We ran PBEsol on perovskite-type SrTiO3 ((111) film clamped to the lattice of BaSnO3, space group Cc, pseudocubic axes a ≤ b ≤ c) (remark: the same calculation in r2SCAN+rVV10 missed its lab check; the cell is polar, so this may be a frozen ferroelectric's response; r2SCAN+rVV10 missed a lab check of how strain shifts anatase's soft mode; omits the quantum motion that keeps real SrTiO3 non-polar) and found that its soft-mode dielectric strength normalised to the sum over all polar phonons (E ∥ b) is 0.22 and its soft-mode share of the c-axis lattice permittivity is 0.22.